Simulation summary

With vdW-DF2, we obtain for Pd4Pt2Ge3 [Amm2] (remark: doubtful: the cell and its end members may not have kept one structure) a mixing enthalpy with respect to P-62m Pt2Ge and P-62m Pd2Ge of -32.80 meV/atom.